Calculated properties

Calculations on Ga<sub>3</sub>PAs<sub>2</sub> [Pmm2] with r2SCAN meta-GGA yield a lowest zone-centre optic mode frequency (negative when imaginary) of 63.04 cm^-1, an isotropic average of the lattice thermal conductivity tensor at 300 K of 34.30 W/m-K and a directionally averaged lattice thermal conductivity at 300 K without isotope scattering of 35.01 W/m-K.
Calculations on CrWV<sub>4</sub> [P4/mmm] with DFT (PBEsol) yield a calculated VBM–CBM gap of 0.00 eV.
Calculations on InMoO4F [C2/m] with r2SCAN meta-GGA (remark: without LO-TO splitting) yield a maximum zone-center phonon frequency (no LO-TO splitting) of 994 cm^-1.
With MACE-MPA-0 (machine-learned potential), we obtain for GaAlNAs [Pmn21] a cell volume per atom of 16.5 Å³ per atom.
With HLE16, we obtain for diindium trioxide (In<sub>2</sub>O<sub>3</sub>) [C2/m] a calculated VBM–CBM gap of 1.59 eV. Experimentally, In2O3 (phase not stated) has an optical gap of 3.7 eV (direct).
Calculations on CuPtW [P4/nmm] with DFT (PBEsol) yield a near-Fermi-level density of states (DOS, window half-width ≈ 0.2 eV) of 0.471 states/eV per atom, a G<sub>VRH</sub> of 101.1 GPa, a Hill Young's modulus E<sub>H</sub> of 267.1 GPa, an elastic tensor component C<sub>11</sub> of 464.1 GPa, an elastic tensor component C<sub>12</sub> of 139.5 GPa and an elastic tensor component C<sub>13</sub> of 185.1 GPa.
Calculations on SnMg<sub>6</sub>O<sub>8</sub> [Fm-3m] with DFT (PBEsol) yield a G<sub>VRH</sub> of 93.66 GPa, a Hill Young's modulus E<sub>H</sub> of 226.9 GPa, an elastic tensor component C<sub>11</sub> of 225.1 GPa, an elastic tensor component C<sub>12</sub> of 84.09 GPa and an elastic tensor component C<sub>44</sub> of 113.3 GPa.
Calculations on Cs2GeClBr5 [I4mm] with r2SCAN meta-GGA (remark: without LO-TO splitting) yield a maximum zone-center phonon frequency (no LO-TO splitting) of 271 cm^-1.
With DFT (PBEsol), we obtain for SrBa<sub>2</sub>SeO<sub>6</sub> [Fm-3m] a G<sub>VRH</sub> of 56.62 GPa, a Hill Young's modulus E<sub>H</sub> of 146.2 GPa, an elastic tensor component C<sub>11</sub> of 235.2 GPa, an elastic tensor component C<sub>12</sub> of 57.02 GPa and an elastic tensor component C<sub>44</sub> of 41.45 GPa.
Calculations on Ti3S2Se4 [P-3m1] with LAK (remark: doubtful: it includes the strain energy of another functional's geometry) yield an E<sub>f</sub> of -1.29 eV/atom.
With GAM, we obtain for CsRbAuBi [Ama2] an electron band mass of 0.18 mₑ.
With TM, we obtain for W<sub>6</sub>GeSi<sub>2</sub> [P-62m] (lattice parameters set to Ti<sub>6</sub>GeSi<sub>2</sub> values) a near-Fermi-level density of states (DOS, window half-width ≈ 0.2 eV) of 0.634 states/eV per atom.